Q: What does rev-vdW-DF2 give for the Sc2CuGe2 (010) surface (C2/m, no. 12) (8.1 Å film)?
A: The electronic density of states near the Fermi level (within about 0.2 eV) is 0.790 states/eV per atom.

Task: estimate the r²SCAN result for TiCrAl6 (P4/mmm, no. 123).
Answer: electronic density of states near the Fermi level (within about 0.4 eV) 0.343 states/eV per atom, spin polarisation in the vicinity of the Fermi level -21.57 % and largest atomic spin magnetic moment 2.745 μ_B

Q: What does LDA+U give for oxygen on the nitrogen site (site 1 of 3) in VW5N6 (P-6m2, no. 187) (1 in 24)?
A: The electronic density of states near the Fermi level (within about 0.4 eV) is 0.472 states/eV per atom.

Q: What does r2SCAN+SOC give for TiPd5Cu2 (I4/mmm, no. 139) (remark: doubtful: it includes the strain energy of another functional's geometry)?
A: The ΔE_f is -0.40 eV atom⁻¹.

Task: estimate the r²SCAN result for a neutral tantalum monovacancy in BaTa2O6 (barium metatantalate) (P4/mmm, no. 123) (36-atom cell).
Answer: mean outward relaxation of the nearest neighbours around the defect 0.091 Å and largest host-atom relaxation distance 0.205 Å

Task: estimate the vdW-DF3-opt1 result for an isolated sheet of ordered PtS0.5Te1.5.
Answer: ionisation energy 4.89 eV

Q: What does PBEsol give for bismuth on the germanium site (4-fold site) in Sn2Ge3SiN8 (Imm2, no. 44) (1 in 6)?
A: The calculated HOMO-LUMO energy gap ΔE_HL is 0.000 eV.

Q: What does LAK give for a neutral antimony monovacancy (site 4 of 4) in In5Ga3As4Sb4 (P1, no. 1) (32-atom cell, from the pure elements) (remark: doubtful: it includes the strain energy of another functional's geometry)?
A: The defect formation enthalpy ΔH_f is 1.73 eV.

Task: estimate the r²SCAN result for Cs2InBr5 (I4mm, no. 107).
Answer: atomic volume 42.1 Å^3/atom

Q: What does HSE06 give for a neutral In vacancy (8-fold site) in La9Ru4In5 (I4/mmm) (36-atom cell, from the pure elements) (remark: doubtful: it includes the strain energy of another functional's geometry)?
A: The defect formation enthalpy ΔH_f is 2.27 eV.

Q: What does HSE06 give for the (100) surface plane of PbO2 (lead dioxide) (C2/m, no. 12) (7.8 Å film)?
A: The calculated lowest direct bandgap is 1.652 eV.

Task: estimate the r²SCAN result for Pt substituting for Ag in La6AuAg (C2/m) (1 in 4).
Answer: electronic density of states near the Fermi level (within about 0.4 eV) 1.146 states/eV per atom

Task: estimate the r²SCAN result for the K2CuNbSe4 (100) surface (Fddd, no. 70) (5.7 Å film).
Answer: ⟨d_NN⟩ 2.605 Å, film thickness (nucleus to nucleus) 6.372 Å and shortest interatomic contact 2.282 Å

Task: estimate the HSE06 result for Sc6Al2O (Fm-3m, no. 225).
Answer: electronic density of states near the Fermi level (within about 0.4 eV) 0.788 states/eV per atom

Task: estimate the PBEsol result for BaRuRhP2 (I-4m2, no. 119).
Answer: lowest optical-branch frequency at the BZ center (negative for an imaginary mode) 79.86 cm-1

Q: What does r²SCAN give for Au substituting for Cu in HgBa2CuO4 (P4/mmm) (1 in 4)?
A: The electronic density of states near the Fermi level (within about 0.4 eV) is 0.108 states/eV per atom.